Task: estimate the LDA result for substitutional Ru on the Al site at the Σ5(210)[001] symmetric tilt grain boundary of CsCl-type RuAl (0.84 solute atoms per nm²) (remark: the functionals differ on the solute's moment).
Answer: local magnetic moment on the Ru solute 0.00 Bohr magnetons